DFT results

Task: estimate the HSE06+D3 result for BiAs (space group Pnma).
Answer: density 9.12 g/cm³

Task: estimate the DFT-r2SCAN result for TlCuCd2Sb2Se4S2 (space group I-4).
Answer: density 5.64 g/cm³, energy above competing phases 22 meV/atom and cohesive energy 2.91 eV/atom

When MoS2 (P63/mmc) is measured, the density is 5.06 g/cm³ (hexagonal, molybdenite, 288 K).
Q: What does r2SCAN+D4 give for 2H-MoS2 (space group P63/mmc)?
A: The density is 4.88 g/cm³ and the energy above competing phases is -255 meV/atom.

Task: estimate the DFT-r2SCAN result for Y2ScCS2 (space group P63/mmc).
Answer: density 4.43 g/cm³, energy above competing phases 112 meV/atom, cohesive energy 6.00 eV/atom and states at Fermi level 0.23 per eV per atom

Task: estimate the r2SCAN+rVV10 result for Sc3S4 (space group C2/m).
Answer: density 3.14 g/cm³, energy above competing phases -11 meV/atom, cohesive energy 5.79 eV/atom and states at Fermi level 0.30 per eV per atom

Task: estimate the DFT-r2SCAN result for Ta5Fe6GeSb4 (space group P1).
Answer: density 11.49 g/cm³, energy above competing phases 104 meV/atom and cohesive energy 5.21 eV/atom

As measured, TaB (orthorhombic, Cmcm) has a density of 14.29 g/cm³ (X-ray density).
Task: estimate the DFT-r2SCAN result for TaB (space group Pnma).
Answer: density 14.16 g/cm³, energy above competing phases -65 meV/atom, cohesive energy 7.95 eV/atom and states at Fermi level 0.18 per eV per atom

Q: What does DFT-r2SCAN give for CsDySb2Te5 (space group Pnma)?
A: The density is 5.74 g/cm³ and the energy above competing phases is 5 meV/atom.

Task: estimate the DFT-r2SCAN result for ZnGa2SnN4 (space group P-42m).
Answer: density 6.37 g/cm³, energy above competing phases 24 meV/atom and cohesive energy 4.04 eV/atom

Q: What does DFT-r2SCAN give for TiTaB2 (space group Amm2)?
A: The density is 9.56 g/cm³, the energy above competing phases is -10 meV/atom, the cohesive energy is 7.17 eV/atom and the states at Fermi level is 0.36 per eV per atom.

Q: What does r2SCAN+rVV10 give for ordered In0.5Al0.5P (space group P-42c)?
A: The density is 3.72 g/cm³, the energy above competing phases is 7 meV/atom and the cohesive energy is 3.91 eV/atom.

Task: estimate the r2SCAN+U result for Fe5B2N2F10 (space group P21).
Answer: density 3.86 g/cm³ and energy above competing phases 56 meV/atom